Computed values

LiBa3TeF5 (P4/nmm) was studied in r2SCAN, where its G-modulus equals 25 GPa and its E equals 64 GPa.

YFeB2 (Pnma) was studied in r2SCAN, where its largest atomic magnetic moment equals 2.03 μ_B, its saturation magnetization equals 0.00 T, its absolute spin polarisation at the Fermi level equals 0.00 % and its energy of the lowest non-ferromagnetic order relative to the ferromagnetic state equals -34 meV per magnetic atom.